First-principles data

B2 AuZn in Pm-3m, #221, Au vacancy (V_{Au}) diffusion, path: the easiest by r2SCAN on a learned potential's paths -> E_mig 0.67 eV
tetragonal ZrO2, Ru interstitial (Ru_{i}) by DD-RSH-CAM (remark: further charges may be stable) -> FWHM at 300 K of the luminescence from electron capture by a centre of charge +3 0.66 eV
chalcopyrite AgGaS2, (101) facet, terminated by S over Ga, from the bulk band edges by r²SCAN -> ionization energy 6.13 eV
tetragonal ordered ZrTiGe0.5Si0.5 in P4mm, #99, (100) facet, terminated by ZrTiSi over ZrTiGe by r²SCAN -> WF 3.81 eV
hexagonal CaCuAs in P63/mmc, #194, O on the As site (O_{As}) by r2SCAN with HSE06 band edges (remark: further charges may be stable) -> ε(1+/1-) − Ev 0.10 eV, Ec − ε(1+/1-) 0.42 eV
monoclinic C2H5CuO4P in P21/c, #14 by r2SCAN+rVV10 -> formation energy relative to the convex hull 179 meV atom⁻¹, crystal binding energy relative to isolated atoms 4.43 eV/atom, mass density 2.39 g cm⁻³
cubic BN in F-43m, #216, Be-C pair (Be_{B}–C_{B}) by HSE -> binding energy of the complex for p-type limit, EF = Ev (energy cost of separating the pair) 0.82 eV, binding energy of the complex for EF = Ev + Eg/2 (energy cost of separating the pair) 0.82 eV, binding energy of the complex for n-type limit, EF = Ec (energy cost of separating the pair) -0.20 eV, binding energy of the complex for neutral defects (energy cost of separating the pair) 6.10 eV
Ni2P2Se3S3 in P1, (112) surface, ending in S (out of PS) over Se, Ni, P (out of PS) and Se, from the bulk band edges by r2SCAN+rVV10 -> electron affinity 4.56 eV
orthorhombic Mn2Ni3Pt3 in Pmmm, #47, (112) facet, terminated by Mn2Ni3Pt3 over Mn2Ni3Pt3 by r²SCAN -> WF 4.78 eV
tetragonal CaPd2F11 in I4/mcm, #140, (100) facet, terminated by F over 2 F and Pd by r²SCAN (remark: The work function lies outside the usual range, so it may be wrong) -> WF 9.54 eV
monoclinic Hg2ZnTe3 in Cc, #9, Hg vacancy (V_{Hg}), Wyck. 4a, frac. coords. 0 0.08 0, most defect-favoring growth limit by r2SCAN+rVV10 with HSE06 band edges (remark: further charges may be stable) -> formation energy E_f of the defect with charge +2 for a Fermi level at the top of the valence band 1.92 eV, formation energy E_f of the defect with charge 0 for a Fermi level at the top of the valence band 1.38 eV, formation energy E_f of the defect with charge -2 for a Fermi level at the top of the valence band 1.58 eV
tetragonal ordered Mg0.5Cd0.5GeAs2 in I-4, #82 by r2SCAN+rVV10 with HSE06 band edges -> p-type limit of EF − EV 0.05 eV, n-type doping limit below the CBM -0.13 eV